First-principles data

[r²SCAN] Ba3Al2Sn2 (Immm), (013) surface, ending in half a plane of Ba over Sn: Δz of surface Ba (positive away from the slab center) = -0.28 angstrom
[r²SCAN] monoclinic Zr3Fe (001) (C2/m, #12), top layer Zr, then Fe: Δz of surface Zr (positive away from the slab center) = -0.31 angstrom
[r²SCAN+rVV10] monoclinic zinc fluoborate (010) (C2/c, #15), top layer 2 F, then 2 B (out of B2F4), 4 F (out of B2F4), 2 F and Zn: Δz of surface F (positive away from the slab center) = 0.05 angstrom
[r²SCAN] cubic Ca3AlO (110) (Pm-3m, #221), top layer a half-occupied layer of Ca, then CaAlO: Δz of surface Ca (positive away from the slab center) = -0.33 angstrom
[r²SCAN] monoclinic Be2Sn2As3P (001) (C2, #5), top layer a half-occupied layer of P, then Be: Δz of surface P (positive away from the slab center) = 0.00 angstrom
[r²SCAN] β-bismuth tetratitanate (010), top layer Bi2Ti4O11, then Bi2Ti4O11: Δz of surface Ti (positive away from the slab center) = -0.12 angstrom, Δz of surface Bi (positive away from the slab center) = -0.21 angstrom
[r²SCAN] monoclinic Y2PtSn (001) (P21/m, #11), top layer Y, then Sn: Δz of surface Y (positive away from the slab center) = -0.18 angstrom
[r²SCAN] rhombohedral Ag6ZrF12 (10-11) (R-3, #148), top layer F, then AgF: Δz of surface F (positive away from the slab center) = -0.14 angstrom
[r²SCAN] monoclinic lanthanum sulphate (100) (C2/c, #15), top layer a half-occupied layer of O, then S: Δz of surface O (positive away from the slab center) = 0.02 angstrom
[r²SCAN] monoclinic calcium pyrovanadate (001) (C2/m, #12), top layer a half-occupied layer of Ca, then 2 O: Δz of surface Ca (positive away from the slab center) = -1.51 angstrom
[r²SCAN] orthorhombic TbIrSi (001) (Pnma, #62), top layer Tb, then Si: Δz of surface Tb (positive away from the slab center) = -0.02 angstrom
[r²SCAN] orthorhombic GaAlO3 (010) (Pna21, #33), top layer a half-occupied layer of O, then a half-occupied layer of O, Al, Ga2AlO3, O, O, Ga2AlO3, Al and 2 O: Δz of surface O (positive away from the slab center) = 0.12 angstrom
[r²SCAN] trigonal BaSrPd2P2 (10-12) (P-3m1, #164), top layer P, then Pd: Δz of surface P (positive away from the slab center) = -0.26 angstrom
[r²SCAN] Sr2Ru2Ge2N (C2/m), (20-1) surface, ending in half a plane of N over Sr: Δz of surface N (positive away from the slab center) = -0.39 angstrom
[r²SCAN] cubic HoIn3 (111) (Pm-3m, #221), top layer HoIn3, then HoIn3: Δz of surface Ho (positive away from the slab center) = -0.13 angstrom, Δz of surface In (positive away from the slab center) = 0.22 angstrom
[r²SCAN] Cu2SiSe3 (Cmc21), (110) surface, ending in CuSiSe2 over Cu2Se2: Δz of surface Cu (positive away from the slab center) = -0.64 angstrom, Δz of surface Si (positive away from the slab center) = -0.69 angstrom, Δz of surface Se (positive away from the slab center) = 0.14 angstrom
[r²SCAN] monoclinic PdAu2F8 (010) (P21/c, #14), top layer F, then Au: Δz of surface F (positive away from the slab center) = 0.35 angstrom
[r²SCAN] tetragonal silver hexafluorotantalate (001) (P42/mcm, #132), top layer a half-occupied layer of Ag, then 2 F: Δz of surface Ag (positive away from the slab center) = -0.99 angstrom
[r²SCAN+rVV10] orthorhombic beryllium dibromide (120) (Ibam, #72), top layer Br, then Be2Br2: Δz of surface Br (positive away from the slab center) = -0.01 angstrom
[r²SCAN] MnAlGe (Pnma), (210) surface, ending in MnAlGe over MnAlGe: Δz of surface Mn (positive away from the slab center) = -0.07 angstrom, Δz of surface Al (positive away from the slab center) = 0.01 angstrom
[r²SCAN] orthorhombic Ca2LaRh (021) (Cmcm, #63), top layer Ca, then Ca and Rh: Δz of surface Ca (positive away from the slab center) = 0.02 angstrom
[r²SCAN] Mg3Ru2 (P4132), (100) surface, ending in Mg over Ru: Δz of surface Mg (positive away from the slab center) = 0.06 angstrom
[r²SCAN] monoclinic BaBiO3 (C2/m), (111) surface, ending in O over O and O: Δz of surface O (positive away from the slab center) = -0.46 angstrom
[r²SCAN] SrBeF4 (P21/c), (11-1) surface, ending in F (out of 3 F) over 2 F (out of 3 F) and Sr: Δz of surface F (positive away from the slab center) = -0.06 angstrom